DFT results

According to DFT (r2SCAN), Li15PdTe8 (P42/mcm) has a formation enthalpy of -1.08 eV per atom. According to DFT (r2SCAN), Ti3OsIr (P4mm) (no spin) has a formation enthalpy of -0.78 eV per atom. At the DFT-PBEsol level, VFe (I4/mcm) shows a formation enthalpy of 0.06 eV per atom. At the DFT (r2SCAN) level, Zn₃AsON₃ (Cm) shows a formation enthalpy of -0.46 eV per atom.